A (110) slab of monoclinic rubidium lithium zinc oxide (RbLiZnO2) (C2/m, monoclinic) (12.7 Å thin film) was studied in DFT-r2SCAN, where its EA equals 1.3 eV.

Within DFT-PBEsol, double perovskite LiLa2ReO6 (010) (8.5 Å thin film) is found to have an EA of 4.2 eV.

trigonal ordered Cs0.5K0.5CdSb (11-20) (P-3m1, trigonal) (9.6 Å thin film) was studied in DFT-PBEsol, where its EA equals 2.9 eV.

A two-dimensional crystal of monoclinic niobium molybdenum selenide (Nb2Mo3Se10) (Cm, monoclinic) (number of layers: 1) was studied in HSE06+D3(BJ) (remark: doubtful: this k-mesh is coarse for a metal), where its EA equals 5.3 eV.

Within r²SCAN+SOC, wurtz-stannite Ag2ZnSiS4 (010) (13.8 Å thin film) is found to have an EA of 3.5 eV.

Within HISS, tetragonal ordered In0.8Al0.2P0.2As0.8 (100) (I-4m2, tetragonal) (8.4 Å thin film) is found to have an EA of 3.7 eV.

double perovskite Ca2CoTeO6 (010) (5.6 Å thin film) was studied in rMS-RPBEl, where its EA equals 4.4 eV.

Within DFT-HSE06, a (110) slab of cubic cesium potassium iridium hydride (Cs2KIrH6) (Fm-3m, cubic) (6.2 Å thin film) is found to have an EA of 1.2 eV.

Within DFT (LDA), a (11-20) slab of trigonal cesium hexafluoroplatinate(IV) (Cs2PtF6) (P-3m1, trigonal) (6.2 Å thin film) is found to have an EA of 3.5 eV.

orthorhombic calcium metaplumbate (100) (8.9 Å thin film) was studied in r²SCAN+rVV10, where its EA equals 5.4 eV.

monoclinic In2GaP2As (010) (Cm, monoclinic) (10.2 Å thin film) was studied in PBEsol+D3(BJ), where its EA equals 4.1 eV.

The (010) surface of Rb2Li2PbO4 (C2/m) (3.4 Å film) was studied in DFT (LDA), where its EA equals 2.5 eV.